Calculated properties

crystal optics for second-harmonic generation (r²SCAN+rVV10's bands, shifted to HSE06's gap) run on phospham in Cc, monoclinic, wavelength: 532 finished: double refraction for 532 nm light = 0.074, short-wavelength phase-matching limit of the SHG output = 301 nm